Calculated properties

ThTi2N4 (space group Pnma) by DFT (r2SCAN) → calculated band gap E_g 1.24 eV
Tl3CuF6 (space group C2/m) by DFT (r2SCAN) → calculated band gap E_g 0.74 eV
Ba5(O2)4(OH)2 (space group P1) by DFT (r2SCAN) → calculated band gap E_g 2.59 eV
arsenic(III) sulfide (As2S3) (space group R3c) by hybrid DFT (HSE06) → calculated band gap E_g 2.19 eV [experiment: As2S3 (amorphous): optical gap 2.34 eV (optical absorption)]
AgVCl6 (space group P4_2/m) by hybrid DFT (HSE06) → calculated band gap E_g 1.16 eV
Cs2Sr2W2O9 (space group P-3m1) by DFT (r2SCAN) → calculated band gap E_g 2.78 eV
niobium diantimonide (NbSb2) (space group C2/m) by DFT (r2SCAN) → calculated band gap E_g 0.00 eV
TiCrAs (space group P-62m) by r2SCAN+rVV10 → calculated band gap E_g 0.00 eV